rhombohedral indium gallium zinc oxide (ZnInGaO4) [R3m], yttrium atom occupying an indium lattice site, with the pure elements as reservoirs | r²SCAN with HSE06 band edges (remark: not checked against measurements) | defect formation energy at mid-gap: -4.67 eV | most stable charge state with the Fermi level at midgap: 0.00 e
t-phase (P42/nmc) Hf0.5Zr0.5O2 with an uncompensated O-vacancy concentration of 1.56% of O sites, clamped to the polar phase's (111) plane at 0% biaxial strain, in its own lowest orientation, one quasi-random Hf16Zr16O63 cell | r²SCAN+rVV10 (remark: not checked against measurements) | orientationally averaged ε_∞: 5.11
Ta on W's site beside O on Se's site in free-standing monolayer 2H-WSe2 | r²SCAN+rVV10 (remark: such values missed their lab check) | (0/-) level relative to the valence band maximum: 0.49 eV | (0/-) level's depth below the conduction band minimum: 1.21 eV | vacuum-referenced (0/-1) charge transition level: -4.85 eV
aqueous-phase water attack on the H-rich nitride or polysilazane model cluster SiH2(NH2)-NHSiH3 with rupture of the Si–N bond, 3 further explicit waters, in pure water, associative path | DLPNO-CCSD(T)/CBS//B3LYP-D4 plus ωB97M-V/SMD solvation (remark: this method missed its lab check; no saddle was found, so a constrained structure stands in for it) | free energy of the Si–N bond-breaking transition state TS4 relative to the isolated reactants at 25 °C: 13.0 kJ/mol
bare Rh(111), Cl atom (bonded to 3 Rh of the surface; one of 4 alike) of reacted GeCl4 (split into Ge (on Rh) and 4 × Cl (on Rh)), coverage 1.01 per nm² | r²SCAN ΔSCF on r²SCAN+rVV10 geometries (remark: not checked against measurements; other products may be lower) | Cl 2p3/2 binding energy shift relative to Cl bonded to Ge in gas-phase GeCl4 (work function of the adsorbate-free surface added): -2.80 eV | initial-state term of ΔE_B(Cl 2p3/2) relative to Cl attached to Ge in GeCl4 gas, after adding the work function Φ of the adsorbate-free surface: 0.49 eV | screening term in ΔE_B(Cl 2p3/2) relative to Ge-bound Cl in GeCl4(g), with the adsorbate-free work function φ added to the Fermi-referenced E_B: -3.29 eV
Re(0001) with 8.6 O per nm² on its terrace, etch step *ReO2 + *O → ReO3(g) (the Re is an adatom, and takes O from the terrace), 1.05 nm² cell | rev-vdW-DF2//r²SCAN+rVV10 (remark: not checked against measurements; the open-shell product is less sure) | reaction energy with the separated products as the final state: 4.54 eV | product desorption energy: 3.87 eV | desorption energy of the gas-phase product from its most stable adsorbed configuration found: 3.98 eV
HfO2, recoiling Hf atom, monoclinic baddeleyite structure, axes a < b < c, β = 99°, bonded to 7 O, 192-atom cell at 0 K, kicked along [1 0.27 -0.19], 39° from pointing at a bonded neighbour, on a line that passes 0.9 Å from the O atom 4.3 Å ahead, one trajectory after a recoil of 11.9 eV | r²SCAN molecular dynamics (remark: may be off, as a trajectory didn't conserve energy well) | recoil atom kinetic energy after 8.04 fs: 10.84 eV | recoil atom kinetic energy after 14.78 fs: 8.67 eV | recoil atom kinetic energy after 18.45 fs: 7.48 eV | recoil atom kinetic energy after 29.7 fs: 4.73 eV | recoil atom kinetic energy after 40.95 fs: 2.59 eV | recoil atom kinetic energy after 63.45 fs: 1.04 eV
an O vacancy with added NH near the interface of amorphous Al2O3 on amorphous InGaZnO4, 0.2 Å into the amorphous InGaZnO4 from interface 1 | HSE06 (remark: one site in one model; the passivant doesn't stay bonded at the defect) | total spin magnetization in charge state +4: 2 Bohr magnetons | largest Hirshfeld atomic magnetic moment, on N, in charge state +4: 0.86 Bohr magnetons